{"formula": "MnSb2S4", "sg": "P-1", "case": "Br substituting for S (site 2 of 4), 1 in 16", "xc": "HSE06", "remark": "not the ground state; doubtful: it includes the strain energy of another functional's geometry", "energy of substitution [eV]": 0.80}
{"formula": "HfSe₂I₂", "sg": "P1̄", "xc": "PET-OMat-S+D3(BJ) (machine-learned potential)", "mean atomic volume [Å3/atom]": 30.6}